DFT results

* C₂N₂S₃Zr in P1: r2SCAN clamped-ion dielectric permittivity ε(∞) 5.48
* AgAuBr₄ in I4/mcm: r2SCAN clamped-ion dielectric permittivity ε(∞) 7.35, frequency of the lowest-lying optical mode 3 1/cm, maximum zone-center phonon frequency with LO-TO splitting 230 1/cm, frequency of Ag vibrating in phase with its periodic images 39 1/cm
* Ag₂Sn₂SrTe₄ in R3̄m: r2SCAN clamped-ion dielectric permittivity ε(∞) 14.20
* NbO₅V in Pna2₁: r2SCAN clamped-ion dielectric permittivity ε(∞) 4.82, min ω_opt(Γ) 27 1/cm, maximum zone-center phonon frequency with LO-TO splitting 1047 1/cm, mean polar phonon frequency 96 1/cm